DFT results

We ran r2SCANh on barium cadmium tantalate [P-3m1] and found that its formation enthalpy is -3.08 eV/atom.
We ran r2SCAN+rVV10 on TiSCl [Pmmn] and found that its largest atomic magnetic moment is 0.52 μB, its magnetisation μ_0M is 0.00 T, its absolute DOS spin polarization at E_F is 0.0 % and its energy of the lowest non-ferromagnetic order relative to the ferromagnetic state is -13 meV per magnetic atom.
When lithium niobite [R-3m] is calculated with r²SCAN, the calculated energy band gap is 1.90 eV.
We ran GGA-PBE on Rb3TlSi2F12 [P-4m2] and found that its calculated minimum direct band gap is 6.44 eV.
When sodium hexachlorozirconate [Pnnm] is calculated with r²SCAN, the ρ_calc is 2.46 g cm⁻³, the formation energy with respect to competing phases is 9 meV/atom and the crystal binding energy relative to isolated atoms is 3.86 eV/atom. In the lab, Na2ZrCl6 (P-3m1) shows a density of 2.43 g/cm³ (298 K).
We ran r²SCAN on AlHTe [R-3] and found that its total magnetic moment per atom is 0.00 μB per atom.
We ran diffusion Monte Carlo on cohesion (with LDA's fixed nodes, against r2SCAN) on barium diselenide [C2/c] and found that its DMC correction to E_coh is 0.01 eV/atom.
We ran r2SCAN+U on NaCrF3 [C2/c] (remark: the magnetic order is undecided) and found that its largest atomic magnetic moment is 3.11 μB, its magnetisation μ_0M is 0.71 T and its energy of the lowest non-ferromagnetic order relative to the ferromagnetic state is 0.0 meV per magnetic atom.